## Ti-Nb-Mo-Cu compound TiNbMoCu5 in P4/mmm
PET-OMat-S (machine-learned potential) results
elastic constant C44: 98.16 GPa
Poisson's ratio (Hill average): 0.357
longitudinal speed of sound in a polycrystal: 5.114 km/s
transverse speed of sound in a polycrystal: 2.408 km/s
elastic Debye temperature: 337.0 K

## Mg2SiTe4 in I-42m
PET-MAD-S 1.6 (machine-learned potential) results
elastic constant C44: 17.07 GPa
Poisson's ratio (Hill average): 0.306
longitudinal speed of sound in a polycrystal: 3.099 km/s
transverse speed of sound in a polycrystal: 1.637 km/s
elastic Debye temperature: 167.1 K

## GeS3Se7Zr4 in P3m1
rVV10 results
elastic constant C44: 8.45 GPa
Poisson's ratio (Hill average): 0.265

## Mg-Ni-Al compound MgNi2Al in Fm-3m
DFT (r2SCAN) results
elastic constant C44: 103.0 GPa
Poisson's ratio (Hill average): 0.305
longitudinal speed of sound in a polycrystal: 6.255 km/s
transverse speed of sound in a polycrystal: 3.312 km/s
elastic Debye temperature: 474.7 K